thermal-mode ALD of Mo5Si3, step 1 MoF5, step 2 SiH2I2, on the Si-terminated Mo5Si3(110) growth surface, doses: 10 Pa for 2 s then 100 Pa for 10 s, with 5 s purges by a mean-field microkinetic model on RPBE//rev-vdW-DF2 (worse than guessing on published processes) (remark: this model missed its lab check; growth from the precursor alone may be false; some by-products' volatility is assumed; saturation is unsure, as dense layers rebuild the surface; no growth of Mo5Si3; that may be false, as this functional puts deposition too far uphill; the amount may depend on the film's assumed reach) => net GPC (Mo, 300 °C) 0.00 atoms/nm², net GPC (Si, 300 °C) 0.00 atoms/nm², net GPC (Mo, 400 °C) 0.028 atoms/nm², net GPC (Si, 400 °C) 0.055 atoms/nm²
thermal ALD of Mo on Mo(111) using Mo(N(CH3)2)4 and H2, doses: 10 Pa for 2 s then 100 Pa for 10 s, with 5 s purges by a mean-field microkinetic model on optB88-vdW//rev-vdW-DF2 (worse than guessing on published processes) (remark: this model missed its lab check; the model has no sink for the precursor's carbon, so any that stays limits growth; saturation is unsure, as dense layers rebuild the surface; self-limited growth, with solid C favoured) => net GPC (Mo, 300 °C) 0.23 atoms/nm²
thermal ALD of MoSi2 on Mo/Si-terminated tetragonal MoSi2(110) from Mo(C6H6)2, then SiH3CH3, doses: 10 Pa for 2 s then 100 Pa for 10 s, with 5 s purges by a mean-field microkinetic model on optB88-vdW//rev-vdW-DF2 (worse than guessing on published processes) (remark: this model missed its lab check; the model has no sink for the precursor's carbon, so any that stays limits growth; no growth of MoSi2, with solid C favoured; that may be false, as this functional puts deposition too far uphill) => net GPC (Mo, 400 °C) 0.00 atoms/nm², net GPC (Si, 400 °C) 0.00 atoms/nm²